Compound; Space group; Case; Functional; Result; lab value
CaSn3; #221; -; MACE-MPA-0 (machine-learned potential); formation energy from the elements -0.39 eV per atom; formation enthalpy -0.466 eV/atom (298 K)
Sc4Ir3; #166; +1% uniaxial strain along [11-20], other dimensions held; r²SCAN; "electronic density of states near the Fermi level (within about 0.2 eV) 0.590 states/eV per atom; elastic strain energy 1.242 meV atom⁻¹; uniaxial stress (tension positive) 2.050 GPa"; -
Ni2Ag2In5Bi; P3m1; +3% biaxial strain in the (0001) plane; r²SCAN; out-of-plane strain normal to (0001) -3.741 %; -
Sn2HfGeO6; R3; -; TM; CBM effective mass 0.90 m0; -
TiHf2TaSi4; #47; -0.75% uniaxial strain along [100]; PBEsol; "electronic density of states near the Fermi level (within about 0.2 eV) 0.510 states/eV per atom; elastic strain energy 0.471 meV atom⁻¹; uniaxial stress (tension positive) -1.214 GPa"; -
MgZnHfO4; #74; -; GW (G0W0 from r2SCAN); calculated bandgap 5.50 eV; -
Ga4As3Bi; P-43m; +4.5% shear strain between [001] and [110]; MACE-MPA-0 (machine-learned potential); "elastic strain energy 5.329 meV atom⁻¹; shear stress τ 1.449 GPa"; -
Mo2CrRuN4; #164; P-3m1 order with 9% unlike pairs; HSE06; calculated bandgap 0.00 eV; -